DFT results

single Pd adatom on freestanding single-layer h-BN with an N-centred tetravacancy (central N and its three neighbours removed) by HSE06+rVV10 on r2SCAN+rVV10 geometries (remark: not checked against measurements; the top is a crossing of two electronic states; assumes that the spin changes freely; leaving the opening costs more) -> barrier to pass through the sheet from where it lands 0.04 eV
non-crystalline In–Ga–Zn oxide with [In]:[Ga]:[Zn] = 2:2:1, O atom (bonded to 2 In and 1 Ga; 2.77 Å from the defect) at interstitial H (charge -1; as H on metal; nearest metals Zn at 1.7 Å, Ga at 1.7 Å, Ga at 3.1 Å, Ga at 3.4 Å and Zn at 3.5 Å) by LAK on r2SCAN geometries (remark: such values missed their lab check; a learned potential made the glass; usually not the lowest form at this charge) -> quadrupole coupling C_Q of ¹⁷O 4.53 MHz
polar Pca2₁ ZrO<sub>2</sub> with cation-site fractions of 12.5% Gd and 12.5% Ta, cell relaxed to zero stress, single Zr<sub>24</sub>Gd<sub>4</sub>Ta<sub>4</sub>O<sub>64</sub> SQS, lowest-energy polarization inversion path found with no imposed uniformity, 32 f.u. by r2SCAN meta-GGA (remark: not checked against measurements; the saddle is unconfirmed) -> switching barrier 7.8 meV per formula unit
surface-hydroxylated α-Al<sub>2</sub>O<sub>3</sub>(0001) with bridge-bonded OH at an areal density of 15.3 nm⁻², band of the bend of CH bonded to two C and Hf (the 8th highest in wavenumber of 8 such; one mode per cell) at the reacting site after the step O-H* + Hf(MeCp)2Me(OMe) → O-Hf(MeCp)2(OMe)* + CH4, 1.4 nm² per periodic cell by GGA-PBEsol (remark: such values missed their lab check in r2SCAN+rVV10; the product may have lower forms) -> harmonic wavenumber 759 cm-1